Simulation summary

According to PBEsol, Pb₂FeH₆ (Fm-3m) has a lowest optical phonon at the zone centre (negative if imaginary) of 69.53 cm⁻¹, an onset of strong absorption (10 per μm) of 2.243 eV, a reflectance at 589 nm of 34.15 %, a refractive index at 589 nm of 3.772, an extinction coefficient at 589 nm of 0.375 and a refractive index at 193 nm of 1.110.

At the PBEsol level, AgAlFBr₃ (P1) shows a mean electron mass of 0.41 electron masses.